First-principles data

* Pb3Zr2TiO9 (P3m1), neutral O vacancy (next to 1 Ti), 30-atom cell: DFT-LDA calculated widest band gap in the vicinity of the Fermi level 1.415 eV, calculated energy gap between occupied and unoccupied states 0.766 eV
* monoclinic ordered In<sub>0.25</sub>Ga<sub>0.75</sub>Se<sub>0.875</sub>S<sub>0.125</sub> (Cm), nanosheet, 1 layer: HISS calculated minimum direct band gap 3.085 eV
* cubic Sr<sub>2</sub>Ca<sub>6</sub>Ir (Fm-3m): r2SCAN meta-GGA a-axis length 11.44 Å
* triclinic PtSi<sub>4</sub>P<sub>4</sub> (P1): r²SCANh calculated widest band gap in the vicinity of the Fermi level 0.510 eV, calculated energy gap between occupied and unoccupied states 0.510 eV
* monoclinic BaLa<sub>8</sub>Ir<sub>4</sub> (110) (C2/m), 8.2 Å film: HSE06 hybrid DFT average DOS within approximately ±0.2 eV of the Fermi level 0.667 states/eV per atom
* tetragonal ordered FeGe<sub>0.5</sub>Si<sub>0.5</sub> (P4/mmm): HSE06 hybrid DFT calculated band gap 0.00 eV
* LiBaBi (P63/mmc), Sn substituting for Bi, 1 in 8: HSE06 hybrid DFT calculated widest band gap in the vicinity of the Fermi level 0.849 eV, calculated energy gap between occupied and unoccupied states 0.000 eV
* tetragonal Ba<sub>4</sub>ZnIn<sub>2</sub> (I4/mmm), Ga<sub>Zn</sub> center, 1 in 4: rev-vdW-DF2 average DOS within approximately ±0.4 eV of the Fermi level 0.910 states/eV per atom
* orthorhombic Ag<sub>2</sub>CdSiS<sub>2</sub>Se<sub>2</sub> (110) (Fmm2), 14.1 Å film: r2SCAN meta-GGA ionization potential (IP) 6.06 eV
* Ag2Se2S (C2/m): PET-OMat-S (machine-learned potential) formation enthalpy 0.00 eV atom⁻¹
* hexagonal V<sub>4</sub>AlC<sub>2</sub>P (11-20) (P-6m2), 5.9 Å film: DFT (PBEsol) surface energy γ 3.02 J/m^2
* triclinic AuAsS<sub>4</sub> (P-1): rVV10 bulk modulus K 18 GPa
* MgSnO2 (Pmm2): SCAN+rVV10 formation enthalpy -2.00 eV atom⁻¹
* orthorhombic La<sub>2</sub>Cu<sub>2</sub>O<sub>5</sub> (010) (Pbam), 10.4 Å film: DFT (PBEsol) surface energy γ 0.65 J/m^2
* hexagonal ordered Sc<sub>2</sub>In<sub>0.5</sub>Ga<sub>0.5</sub>N (11-20) (P-6m2), 8.0 Å film: DFT (PBEsol) surface energy γ 1.58 J/m^2
* tetragonal TaPt<sub>2</sub> (I4/mmm): SOGGA11 average DOS within approximately ±0.4 eV of the Fermi level 0.375 states/eV per atom
* orthorhombic SrAuAg (110) (Pnma), 6.0 Å film: SG4 (remark: doubtful: it includes the strain energy of another functional's geometry) surface energy γ 0.87 J/m^2
* monoclinic TiMo<sub>8</sub> (010) (C2/m), 8.8 Å film: r²SCAN+SOC (remark: doubtful: it includes the strain energy of another functional's geometry) surface energy γ 2.97 J/m^2
* tetragonal Zr<sub>2</sub>RhNiCu<sub>2</sub>In<sub>2</sub> (P-4m2), V<sub>Rh</sub><sup>×</sup> center, 32-atom cell: BEEF-vdW average DOS within approximately ±0.4 eV of the Fermi level 0.577 states/eV per atom
* Nb3WMo8 (Immm), (001) surface, 9.5 Å film: DFT (PBEsol) vacuum work function 4.17 eV
* VAl12 (Im-3), (001) surface, 11.3 Å film: DFT (PBEsol) vacuum work function 4.14 eV
* MgIn<sub>3</sub>Sn<sub>2</sub>, thin (010)-oriented layer, about 14 Å thick (on the ordered crystal's own axes), with Ga for the outermost Sn: DFT-LDA vacuum work function 4.34 eV
* monoclinic Rb<sub>4</sub>NiO<sub>4</sub> (C2/m), V<sub>Rb</sub><sup>×</sup> center (6-fold site), 36-atom cell: r2SCAN meta-GGA average DOS within approximately ±0.4 eV of the Fermi level 0.409 states/eV per atom, spin polarization near the Fermi level -87.10 %, net spin magnetic moment per cell 9.003 μB, highest spin magnetic moment among all atomic sites 1.063 μB
* MgVO3 (Cmcm), (010) surface, 20.3 Å film: r²SCAN+rVV10 surface energy γ 0.98 J/m^2
* orthorhombic AuCu<sub>3</sub> (110) (Pmmm), 6.4 Å film: HSE06 hybrid DFT (remark: doubtful: it includes the strain energy of another functional's geometry) surface energy γ 1.13 J/m^2
* A15 V3Pd (Pm-3n), Sn substituting for V, 1 in 24: HISS (remark: doubtful: the cells may differ in a second way, such as a distortion that only some of them made, so their differences needn't come from the stated change) average DOS within approximately ±0.4 eV of the Fermi level 0.540 states/eV per atom
* orthorhombic ZrSeS (Imma): DFT-LDA (remark: doubtful: it includes the strain energy of another functional's geometry) energy relative to the composition-weighted average of ZrS<sub>2</sub> and ZrSe<sub>2</sub> in their Fd-3m forms -0.245 meV atom⁻¹
* hexagonal Ca<sub>3</sub>AsP<sub>2</sub> (P-62m), Ga<sub>As</sub> center, 1 in 6: DFT (PBEsol) (remark: doubtful: the moment doesn't fit the electron count, so bands are partly filled on this k-mesh) net spin magnetic moment per cell 1.75 μB, highest spin magnetic moment among all atomic sites 0.256 μB
* ZnO (I4/m), (110) surface, 11.6 Å film: r2SCAN meta-GGA CBM depth below vacuum 4.21 eV; vs experiment: ZnO (wurtzite, P63mc): electron affinity 4.35 eV
* W2S3Se (Cm), sheet, 1 layer: r²SCAN+rVV10 CBM effective mass 0.36 m_0
* rhombohedral Ga<sub>7</sub>N<sub>3</sub>As<sub>4</sub> (R3): HSE06 hybrid DFT V/N 17.0 A^3/atom
* YScAu<sub>2</sub>Ga<sub>2</sub>, thin (11-20)-oriented layer, about 9 Å thick, with Cu for the outermost Au: HSE06 hybrid DFT calculated band gap 0.00 eV